Calculated properties

Calculations on Cl6 Li1 Na2 V1 (space group R3) with HSE06 yield a calculated least direct gap of 3.11 eV.
Calculations on Ca2FeAlO5 (space group Ima2) with r²SCAN+U yield a hole mass (along c) of 0.40 m_e and a hole mass (along b) of 0.57 m_e.